Formula  Space group  Case  Theory  Remark  Result
Na8Mo2N4SO3  P1, triclinic  at a pressure of 7.5 GPa  hybrid DFT (HSE06)  -  calculated Eg^dir 3.774 eV
Hf-Mn compound Hf4Mn  I4/m, tetragonal  -  MACE-MPA-0 (machine-learned potential)  -  elastic stiffness constant C44 40.70 GPa; Poisson's ratio (Voigt–Reuss–Hill average) 0.352; longitudinal wave velocity of the polycrystalline aggregate 3.673 km s⁻¹; vt (polycrystal) 1.757 km s⁻¹; Debye characteristic temperature from elastic data 218.6 K
C14H8AuSb6O2  P-1, triclinic  at a pressure of 3 GPa  r²SCAN+D3(BJ)  -  DOS within ~0.4 eV of EF 0.091 states/eV per atom
rubidium copper titanium sulfide Rb2Cu2TiS4  P42/mcm, tetragonal  -  DFT (PBEsol)  -  calculated Eg^dir 1.835 eV
SnHg3S4  P-43m  -1% biaxial strain in the (001) plane  DFT (LDA)  doubtful: the gap is so narrow that the bands may be inverted  me* 0.28 m₀
Sr2Sc2O5  P4/mmm  -  hybrid DFT (HSE06)  -  calculated VBM–CBM gap 3.49 eV
magnesium scandium aluminum telluride MgScAlTe4  I-4, tetragonal  -  hybrid DFT (HSE06)  -  calculated Eg^dir 2.515 eV; hole effective mass mh* harmonically averaged over directions 0.933 m₀
vanadium molybdenum boride VMoB2  P-1, triclinic  -  PBEsol+DMFT  -  largest paramagnetic-state d-shell local moment at long times 0.114 μ_B; highest instantaneous on-site magnetic moment of the d electrons 1.771 μ_B; mass enhancement factor 1.153
Nb-Mn-Fe-Al compound Nb2Mn2FeAl  Cmcm, orthorhombic  -  DFT (PBEsol)  -  magnetic moment 0.47 μB per atom
Mo2Ga2C  P63/mmc  -  PBEsol+DMFT  -  largest paramagnetic-state d-shell local moment at long times 0.093 μ_B; highest instantaneous on-site magnetic moment of the d electrons 1.739 μ_B; mass enhancement factor 1.091
211 MAX phase vanadium aluminum carbide  -  (11-20) plane strained biaxially by -0.8%  DFT (r2SCAN)  -  V/N 11.7 Å3/atom
C20H8S2  P21/c, monoclinic  at a pressure of 4.5 GPa  DD-r²SCANH  -  calculated Eg^dir 2.908 eV
Co2Pt5Ge3Si5  R3m, rhombohedral  -  GAM  -  DOS within ~0.4 eV of EF 0.598 states/eV per atom
SiCoGe  Pnma, orthorhombic  uniaxially strained by -1% along [010]  N12  -  DOS within ~0.4 eV of EF 0.561 states/eV per atom; elastic strain energy 0.659 meV per atom; applied uniaxial stress (σ > 0 for tension) -1.146 GPa
Ta-Mn-Pd compound TaMnPd6  P4/mmm, tetragonal  at a pressure of 10 GPa  HSE12  -  bulk modulus 231 GPa
Ba-Pb compound BaPb2  P6/mmm, hexagonal  -  hybrid DFT (HSE06)  -  DOS within ~0.2 eV of EF 0.562 states/eV per atom; average Fermi velocity 6.152 10⁵ m/s